Simulation summary

Calculations on a defect pair of a Si-for-Hf substitution and a Zr-for-Hf substitution in hafnium oxide (HfO₂) (space group Pca2₁) (charge -1, spin 1/2, about C1 symmetry, nucleus: Si with 3 O at 1.68 to 1.71 Å, part of the defect and with the most spin) with DD-PBE0 on HSE06 geometries (remark: the electron may be partly the host's own) yield a net spin on the atom (in its Voronoi cell) of 0.596 electrons.

With r2SCAN on HSE06 geometries, we obtain for the Mo interstitial in 4H-SiC (4H polytype, charge +3, spin 3/2, about C3v symmetry, nucleus: Mo with 6 C at 2.11 to 2.32 Å and 6 Si at 2.27 to 2.56 Å, part of the defect and with the most spin) (remark: the ground state is unsure) a net spin on the atom (in its Voronoi cell) of 1.457 electrons.

Calculations on a defect pair of a Si-for-Ga substitution and a vacancy on the P sublattice in zinc blende GaP (charge +1, spin 1/2, about Cs symmetry, nucleus: P with 1 Si at 2.29 Å and 3 Ga at 2.39 Å, 2.29 Å from the atom with the most spin, mean of 2 alike) with r2SCAN on HSE06 geometries (remark: this charge is never the stable one) yield a net spin on the atom (in its Voronoi cell) of 0.047 electrons.

Calculations on Ni on Ti's site in tetragonal SrTiO3 (space group I4/mcm) (charge -2, spin 1, about C4h symmetry, nucleus: Ni with 6 O at 2.04 Å, part of the defect and with the most spin) with DD-PBE0 on HSE06 geometries (remark: some of the distortion may be the host's own) yield a net spin on the atom (in its Voronoi cell) of 1.698 electrons.

With HSE06, we obtain for interstitial Ru in wurtzite GaN (space group P63mc) (charge +1, spin 1/2, about Cs symmetry, nucleus: Ru with 6 N at 2.21 to 2.50 Å and 6 Ga at 2.28 to 2.69 Å, part of the defect and with the most spin) (remark: this charge is never the stable one) a net spin on the atom (in its Voronoi cell) of 0.736 electrons, a net s spin on the atom (in its PAW sphere) of 0.005 electrons, a net p spin on the atom (in its PAW sphere) of 0.001 electrons and a net d spin on the atom (in its PAW sphere) of 0.706 electrons.

Calculations on a defect pair of a Cl-for-O substitution and a vacancy on the O sublattice in m-ZrO₂ (charge 0, spin 1/2, on the O site with 3 Zr at a mean 2.09 Å and the O site with 3 Zr at a mean 2.09 Å, about C1 symmetry, nucleus: Zr with 5 O at 2.11 to 2.34 Å and 1 Cl at 2.42 Å, with the most spin) with PBEsol on HSE06 geometries yield a net spin on the atom (in its Voronoi cell) of 0.376 electrons.

With PBEsol on HSE06 geometries, we obtain for Pd on Sn's site in rutile SnO2 (space group P42/mnm) (charge +1, spin 1/2, about C2v symmetry, nucleus: Sn with 6 O at 2.05 to 2.10 Å, 5.49 Å from the atom with the most spin, mean of 2 alike) a net spin on the atom (in its Voronoi cell) of -0.001 electrons.

Calculations on Mg on C's site next to a vacancy of C in C (space group Fd-3m) (charge +1, spin 3/2, about C2h symmetry, nucleus: C with 3 C at 1.48 to 1.52 Å and 1 Mg at 2.10 Å, 2.79 Å from the atom with the most spin, mean of 4 alike) with r2SCAN on HSE06 geometries (remark: a state with opposed spins is lower; the ground state is unsure) yield a net spin on the atom (in its Voronoi cell) of 0.298 electrons.